thermal ALD of rhodium on Rh(111) with Rh(CH₂CHCH₂)₃ as the precursor, followed by HI and then H₂, doses: 10 Pa for 2 s then 100 Pa for 10 s then 100 Pa for 10 s, with 5 s purges | a mean-field microkinetic model on optB88-vdW//rev-vdW-DF2 (worse than guessing on published processes) (remark: this model missed its lab check; the model has no sink for the precursor's carbon, so any that stays limits growth; the window has gaps) | ALD window lower temperature limit, 50–400 °C scan 75 °C
thermal ALD of Ru on Ru(0001) from Ru(dmpd)2, then N2H4, doses: 10 Pa for 2 s then 100 Pa for 10 s, with 5 s purges, dmpd: 2,4-dimethylpentadienyl | a mean-field microkinetic model on r²SCAN+rVV10//rev-vdW-DF2 (worse than guessing on published processes) (remark: this model missed its lab check; the model has no sink for the precursor's carbon, so any that stays limits growth) | ALD window lower temperature limit, 50–400 °C scan 350 °C
thermal ALD of Ir on Ir(211) from Ir(cod)Cp, then H2O, doses: 10 Pa for 2 s then 100 Pa for 10 s, with 5 s purges, cod: 1,5-cyclooctadiene | a mean-field microkinetic model on optB88-vdW//rev-vdW-DF2 (worse than guessing on published processes) (remark: this model missed its lab check; every site acts as a step edge in the model; the model has no sink for the precursor's carbon, so any that stays limits growth) | ALD window lower temperature limit, 50–400 °C scan 275 °C